Calculated properties

4H-SiC, point defect In_C, 4H phase, 1×10²⁰ defects/cm³ on C h sites, +2 charge state, spin moment 3 μ_B each, excluding scattering by free carriers, isotropic average
functional: HSE06 (partly with r2SCAN force constants) + T-matrix and Boltzmann transport
remark: the same calculation in r2SCAN missed its lab check on dopants that give free carriers; the defect's scattering is probably a little low; leaves out scattering by the defect's spin or reorientation; from a small supercell, whose images affect the defect strongly
reduction of the lattice thermal conductivity at 300 K: 69 %
added thermal resistivity at 300 K: 4.7 m K/kW